Calculated properties

Formula; Symmetry; Case; Method; Result
Sc2SbS; R-3m; -; PET-OMat-S (machine-learned potential); formation energy from the elements -1.36 eV/atom
HfZr3Ti3In; P-6m2; 1 + 1 superlattice; DFT (r2SCAN); volume 20.7 Å3/atom
Rb2Sn2AsBi; P3m1; -; WC; formation energy from the elements -0.30 eV/atom
InHfN2; P4/nmm; superlattice, 4/4 stacking; DFT (PBEsol); density of states N(E) averaged over approximately EF ± 0.4 eV 0.205 states/eV per atom
Pt2NbTiSi2; Pmc21; superlattice, 1/1 stacking; DFT (r2SCAN); calculated band gap Eg 0.00 eV
RuNb5Si2; P-4m2; -; r2SCAN+D3(BJ)-ATM; volume 15.7 Å3/atom
CdZr3; Pm-3n; -; DFT (r2SCAN); volume 22.1 Å3/atom
CoFeTa2Zr2; P422; superlattice, 2/2 stacking; DFT (r2SCAN); "calculated density 10.87 g/cm^3; nearest-neighbor distance averaged over all atoms 2.607 Å; unit-cell edge length a 6.139 Å; cell length c 10.69 Å; average bond length from Ta to its 15 closest atoms 3.022 Å; average bond length from Zr to its 15 closest atoms 3.111 Å"